Computed values

| Crystal | Space group | Case | Method | Remark | Result |
|---|---|---|---|---|---|
| LaBO₃ | Pnma, no. 62 | (210)-oriented surface | r²SCAN | - | E_surf 0.8 J/m^2 |
| Ag₂PtMg₃ | P3̄m1, no. 164 | - | r²SCAN | - | shear modulus G 34 GPa; elastic modulus 91 GPa |
| V₅Se₂S₆ | C2/m, no. 12 | - | r²SCAN | - | magnetic moment 0.7 μB/atom |
| chalcopyrite BeSiAs2 | I-42d | - | r²SCAN | - | density 4.09 g/cm³; energy relative to competing phases -116 meV atom⁻¹; E_coh per atom 3.84 eV/atom |
| Zn2Mn3O8 | P63mc | - | r2SCAN+U | - | maximum local magnetic moment 2.62 Bohr magnetons; Js 0.79 T; FM stabilisation energy against the most favourable competing order 1 meV per magnetic atom |
| BeCsAsO₄ | Pna2₁, no. 33 | (110)-oriented surface | r²SCAN | - | E_surf 0.4 J/m^2 |
| crednerite MnCuO₂ | - | gap: own, wavelength: 589, thickness: 500 | r2SCAN+U+rVV10 with independent particles and r2SCAN+U+rVV10's gap, at long wavelengths | - | n(0) (IPA) 2.64; Δn(ω→0) in the IPA 0.504 |
| Cd2ZnSe2S | Cmc21 | - | a photovoltaic cell's simulation (drift-diffusion, with HSE06's gap and AMSET on r2SCAN's bands) | - | PCE under the lamp 22.2 %; fill factor under lamp illumination 80 %; short-circuit responsivity under the lamp spectrum 279 mA/W; open-circuit voltage under lamp illumination 1.00 V |
| Sc3Cu4Ge4 | Immm | - | r²SCAN | - | magnetic moment 0.0 μB/atom |
| Ga₂BaGeSe₆ | P1, no. 1 | (11̄0)-oriented surface | r²SCAN | - | E_surf 0.4 J/m^2 |
| sulvanite Cu3NbS4 | P-43m | (111) surface | r2SCAN+rVV10 | may be polar | E_surf 0.8 J/m^2 |
| Sn₂Li₆O₇ | C2/c, no. 15 | - | HSE | - | calculated electronic band gap 4.0 eV |